Computed values

- orthorhombic Ca2Mg3Zn4 [Cmce]: r2SCAN meta-GGA energy width ΔE of the hyperbolic window 0.00 eV, average interband dielectric loss factor ε″ over the 800–2500 nm band 48
- monoclinic FeSn2O2Cl2 [C2/m]: r2SCAN+U+rVV10 Pugh ratio (K/G) 1.76, compressional wave velocity 3.50 km/s, transverse wave speed cT 1.99 km/s, average acoustic velocity 2.21 km/s, Debye temperature (ΘD) 245 K, minimum lattice thermal conductivity κ_min 0.58 W/m·K
- monoclinic MnWMoO6 [Pc]: r2SCAN+U bulk modulus B 186 GPa
- monoclinic Sr2Au2Al3 [C2/m]: r2SCAN meta-GGA volume-normalized absorption cross section of a small nanosphere in water (400–700 nm) 19 μm²/μm³, volume-normalized absorption cross section of a small nanosphere in water (700–1350 nm) 6.1 μm²/μm³
- Ba2CaAl2P4 [C2/m]: r2SCAN+rVV10 elastic constant C46 3.4 GPa
- monoclinic V(C4O4)F·2H2O [P2_1/c]: r2SCAN+U+rVV10 Néel temperature TN 23 K, mean-field ordering temperature 73 K, Curie–Weiss temperature -74 K, energy span of the magnon dispersion 19 meV, speed of the fastest magnons 11 km/s, magnon velocity (minimum) 0.79 km/s
- PtAu2In4 [P-1]: r2SCAN meta-GGA real relative permittivity (n² − k²) at 633 nm -12, imaginary part of the dielectric constant at a wavelength of 633 nm 21
- orthorhombic SrLaPt2 [Amm2]: r2SCAN meta-GGA average interband dielectric loss factor ε″ over the 800–2500 nm band 13